- gaseous HfCp2(NH2)2⁺, doublet, cation of: diamidobis(cyclopentadienyl)hafnium: ωB97X-D3(BJ) shortest center-to-ligand Hf-C distance 2.474 Å, longest Hf(center)–C(ligand) distance 2.490 Å, center–ligand internuclear distance R(Hf–N) 2.129 Å, cyclopentadienyl–hafnium–cyclopentadienyl angle 135 °, minimum angle between the Hf–Cp and Hf–N axes 107 °, ∠(Cp–Hf–N)_max 108 °
- gaseous HfCp2(NH2)2⁻, doublet, anion of: diamidobis(cyclopentadienyl)hafnium: ωB97X-D3(BJ) (remark: more diffuse functions might bind the anion more; the ion is at best metastable) shortest center-to-ligand Hf-C distance 2.488 Å, longest Hf(center)–C(ligand) distance 2.589 Å, center–ligand internuclear distance R(Hf–N) 2.165 Å, cyclopentadienyl–hafnium–cyclopentadienyl angle 130 °, minimum angle between the Hf–Cp and Hf–N axes 108 °, ∠(Cp–Hf–N)_max 109 °
- gaseous Hf(vinyl)4⁺, doublet, rearranged, cation of: tetravinylhafnium: ωB97X-D3(BJ) distance between the closest pair of hafnium and carbon atoms 2.140 Å
- gaseous Hf(EtCp), name: (ethylcyclopentadienyl)hafnium: ωB97X-D3(BJ) shortest center-to-ligand Hf-C distance 2.413 Å, longest Hf(center)–C(ligand) distance 2.529 Å
- gaseous Hf(MeCp)(NMe2)2, name: bis(dimethylamido)(methylcyclopentadienyl)hafnium: ωB97X-D3(BJ) shortest center-to-ligand Hf-C distance 2.459 Å, longest Hf(center)–C(ligand) distance 2.550 Å, shortest center-to-ligand Hf-N distance 2.049 Å, longest Hf(center)–N(ligand) distance 2.060 Å, smallest MeCp-Hf-N angle 117 degrees, largest MeCp-Hf-N angle 129 degrees
- gaseous Hf(EtCp)(NMe2)3⁺, doublet, cation of: tris(dimethylamido)(ethylcyclopentadienyl)hafnium: ωB97X-D3(BJ) shortest center-to-ligand Hf-C distance 2.458 Å, longest Hf(center)–C(ligand) distance 2.524 Å, shortest center-to-ligand Hf-N distance 2.009 Å, longest Hf(center)–N(ligand) distance 2.250 Å, smallest EtCp-Hf-N angle 107 degrees, largest EtCp-Hf-N angle 120 degrees
- gaseous HfCpH, name: (cyclopentadienyl)hydridohafnium: ωB97X-D3(BJ) (remark: a ground state's spin is unsure; a structure keeps a stray imaginary mode) shortest center-to-ligand Hf-C distance 2.494 Å, longest Hf(center)–C(ligand) distance 2.532 Å, center–ligand internuclear distance R(Hf–H) 1.886 Å, ∠Cp–Hf–H 179 °
- gaseous Hf(EtCp)(NMe2)⁻, doublet, anion of: (dimethylamido)(ethylcyclopentadienyl)hafnium: ωB97X-D3(BJ) shortest center-to-ligand Hf-C distance 2.469 Å, longest Hf(center)–C(ligand) distance 2.619 Å, distance between the hafnium and nitrogen atoms 2.093 Å, EtCp-Hf-N angle 173 degrees
- gaseous HfCp2Me2, name: bis(cyclopentadienyl)dimethylhafnium: ωB97X-D3(BJ) shortest center-to-ligand Hf-C distance 2.255 Å, longest Hf(center)–C(ligand) distance 2.530 Å, C-Hf-C bond angle 97 °, C–Hf–Cp(centroid) 106 °, cyclopentadienyl–hafnium–cyclopentadienyl angle 132 °
- gaseous HfPh(OMe)3⁺, doublet, rearranged, cation of: trimethoxo(phenyl)hafnium: ωB97X-D3(BJ) distance between the closest pair of hafnium and carbon atoms 2.749 Å, distance between the closest pair of hafnium and oxygen atoms 1.894 Å
- gaseous HfCp2F, name: bis(cyclopentadienyl)fluorohafnium: ωB97X-D3(BJ) shortest center-to-ligand Hf-C distance 2.457 Å, longest Hf(center)–C(ligand) distance 2.504 Å, distance between the hafnium and fluorine atoms 1.953 Å, cyclopentadienyl–hafnium–cyclopentadienyl angle 135 °, ∠Cp–Hf–F 113 °
- gaseous [Hf(iPr)4]2: PBE0-D3(BJ) shortest centre–ligand Hf–C bond length 2.206 Å, longest hafnium-carbon distance from centre to ligand 2.227 Å, IAO atomic charge at the Hf centre 1.42 e, atoms-in-molecules (AIM) charge of the central Hf atom 2.22 e, distance between the two central atoms 5.052 Å
- gaseous HfCp(NH2)⁻, doublet, anion of: amido(cyclopentadienyl)hafnium: ωB97X-D3(BJ) shortest center-to-ligand Hf-C distance 2.459 Å, longest Hf(center)–C(ligand) distance 2.617 Å, distance between the hafnium and nitrogen atoms 2.069 Å, ∠Cp–Hf–N 173 °
- gaseous HfCp(NMe2)⁺, doublet, rearranged, cation of: (cyclopentadienyl)(dimethylamido)hafnium: ωB97X-D3(BJ) distance between the closest pair of hafnium and carbon atoms 2.431 Å, distance between the hafnium and nitrogen atoms 1.954 Å
- gaseous HfCpBr3: PBE0-D3(BJ) shortest centre–ligand Hf–C bond length 2.468 Å, longest hafnium-carbon distance from centre to ligand 2.477 Å, Hf-L bond length (L bound through Br) 2.489 Å, IAO atomic charge at the Hf centre 1.11 e, atoms-in-molecules (AIM) charge of the central Hf atom 2.24 e
- gaseous Hf(MeCp)2, name: bis(methylcyclopentadienyl)hafnium: ωB97X-D3(BJ) (remark: a ground state's spin is unsure) shortest center-to-ligand Hf-C distance 2.415 Å, longest Hf(center)–C(ligand) distance 2.519 Å, MeCp-Hf-MeCp angle 151 degrees